Q: What does r²SCAN+rVV10 give for Al/Au(100) (single adatom)?
A: The distance to the nearest Au atom (at the easiest hop's saddle) is 2.41 Å, the height above the clean surface's outermost atom (at the easiest hop's saddle) is 1.80 Å, the Bader charge (at the easiest hop's saddle) is 1.19 e and the magnitude of its Hirshfeld spin moment (at the easiest hop's saddle) is 0.00 μB.